DFT results

hexagonal Nb2RuN (P-6m2) was studied in DFT-PBEsol (remark: without LO-TO splitting), where its ω_max(Γ) equals 530 1/cm.

tetragonal HfNb2N (P4/nmm) was studied in optB88-vdW, where its DOS near E_F (about ±0.2 eV) equals 0.830 states/eV per atom.

orthorhombic NbVN2 (Imm2) was studied in DFT-PBEsol, where its incompressibility equals 342 GPa.

Within DFT-r2SCAN, monoclinic Hf6Al3CN2 (C2/m) is found to have a volume per atom of 16 Å3/atom.

Within DFT-PBEsol, monoclinic La2PdSn3 (Cm) is found to have a polycrystalline longitudinal elastic wave velocity v_l of 3.786 km/s, a polycrystalline shear wave velocity of 1.958 km/s and a Debye temperature from elastic constants of 221.1 K.

tetragonal Mg2ZrTi (P4mm) was studied in DFT-PBEsol (remark: without LO-TO splitting), where its ω_max(Γ) equals 244 1/cm.

Within PET-OMat-S (machine-learned potential), tetragonal Ta5V3W2Ru2 (I4mm) is found to have an incompressibility of 221 GPa.

rhombohedral Mg2SiGeSe6 (R3) was studied in DFT (LDA), where its computed band gap E_g equals 0.2 eV.